We ran r2SCAN's harmonic phonons, and in part a learned potential's expansion of a structure that it relaxed and DFT didn't on cubic antiperovskite lithium oxybromide and found that its ΔEg(ZPR) with r²SCAN phonons is -393 meV, its band gap renormalization at 300 K relative to the static lattice (r2SCAN phonons) is -482 meV and its temperature derivative of the energy gap at T ≈ 300 K, with r²SCAN phonons is -0.579 meV/K.